DFT results

According to r2SCAN, SrAgGe2 (P21/m, No. 11) has a reflectivity at 450 nm of 49 %, a reflectivity at 550 nm of 44 %, a reflectivity at 633 nm of 40 % and a reflectivity at 650 nm of 40 %.

At the r2SCAN level, NaAgPdCl6 (P42nm) shows a ΔE(VB1–VB2) of 0.00 eV.

According to r2SCAN, MgTi2W (P4/mmm, No. 123) has a principal component of the electric field gradient at the magnesium site of -0.53 ×10²¹ V/m², a quadrupole asymmetry parameter for magnesium of 0.00, a magnitude of e²qQ/h at the Mg site of 2.55 MHz, a highest zero-field quadrupole resonance frequency of the Mg nuclei of 0.765 MHz, a principal component of the electric field gradient at the titanium site of 2.42 ×10²¹ V/m² and a quadrupole asymmetry parameter for titanium of 0.00.

According to r2SCAN, Am2ON (R-3m, No. 166) has a density of states at the Fermi level of 0.62 per eV per atom.